{"compound": "TiNbVAl", "space_group": "F-43m", "method": "r²SCAN", "average Bader volume per Ti atom [Å³]": 11.9, "average Bader volume per Nb atom [Å³]": 20.8, "average Bader volume per V atom [Å³]": 14.6, "average Bader volume per Al atom [Å³]": 17.6}
{"compound": "Li2ReH9", "space_group": "Cm", "method": "r²SCAN", "average Bader volume per Li atom [Å³]": 3.9, "average Bader volume per Re atom [Å³]": 13.5, "average Bader volume per H atom [Å³]": 8.5}
{"compound": "Ag2F5", "space_group": "P-1", "method": "r²SCAN", "average Bader volume per Ag atom [Å³]": 14.6, "average Bader volume per F atom [Å³]": 13.7}
{"compound": "Y3CuAl2", "space_group": "P4/mmm", "method": "r²SCAN", "average Bader volume per Y atom [Å³]": 17.4, "average Bader volume per Cu atom [Å³]": 24.6, "average Bader volume per Al atom [Å³]": 29.6}
{"compound": "Nb5In", "space_group": "P4/mmm", "method": "r²SCAN", "average Bader volume per Nb atom [Å³]": 18.1, "average Bader volume per In atom [Å³]": 21.2}
{"compound": "Ca2ZnGa", "space_group": "P4/mmm", "method": "r²SCAN", "average Bader volume per Ca atom [Å³]": 15.1, "average Bader volume per Zn atom [Å³]": 32.4, "average Bader volume per Ga atom [Å³]": 34.8}
{"compound": "Cs4PbU3S12", "space_group": "Im-3m", "method": "r²SCAN+rVV10", "average Bader volume per Cs atom [Å³]": 35.2, "average Bader volume per Pb atom [Å³]": 22.3, "average Bader volume per U atom [Å³]": 17.6, "average Bader volume per S atom [Å³]": 30.2}
{"compound": "Li2NiSn3O8", "space_group": "R-3m", "method": "r²SCAN+U", "average Bader volume per Li atom [Å³]": 3.5, "average Bader volume per Ni atom [Å³]": 8.9, "average Bader volume per Sn atom [Å³]": 10.0, "average Bader volume per O atom [Å³]": 15.0}